Compound, System, Functional, Remark, Result
reaction CH3OH* → CH3* + OH* on Ru(0001) precovered with 1.9 (EtCp) per nm², simulation cell of 1.59 nm² in the surface plane, harmonic transition-state theory on rev-vdW-DF2, this method missed its lab check on clean surfaces' barriers; a structure isn't fully relaxed, "log10 of the forward rate constant in s⁻¹ (200 °C) -1.2; log10 of the forward rate constant in s⁻¹ (300 °C) 1.4; log10 of the forward rate constant in s⁻¹ (400 °C) 3.2; log10 of the backward rate constant in s⁻¹ (300 °C, per site at unit coverages) -5.6; log10 of the reaction probability per collision from the gas (300 °C, if the layer doesn't block it) -9.5"
the reaction MoOCl2* → MoOCl* + Cl* on Mo(111), -, harmonic transition-state theory on RPBE//rev-vdW-DF2, -, "log10 of the forward rate constant in s⁻¹ (200 °C) 10.1; log10 of the forward rate constant in s⁻¹ (300 °C) 10.6; log10 of the forward rate constant in s⁻¹ (400 °C) 10.9; log10 of the backward rate constant in s⁻¹ (300 °C, per site at unit coverages) 9.0"